Computed values

1. α-cristobalite SiO2(101) with 4.9 single silanols per nm², band of the bend of OH bonded to Hf (one mode per cell) at the reacting site before the step O-Hf(C5H5)(NMe2)(OH)* + H2O → O-Hf(C5H5)(OH)2* + HNMe2 (earlier: HfCp(NMe2)3 binds at O-H and loses NMe2 as HNMe2, then H2O replaces the grafted group's NMe2 with OH, releasing HNMe2), 1.6 nm² cell: rev-vdW-DF2 (remark: not checked against measurements; less sure, as it couples to atoms that were held) IIR per cell (E ⊥ surface) 8.5 km/mol